Within hybrid DFT (HSE06), Ca₂PbWO₆ in C2/m (remark: doubtful: the cell and its end members may not have kept one structure) is found to have an energy of mixing from Ca3WO6 and Pb3WO6 in the C2/m structure of 58.99 meV/atom.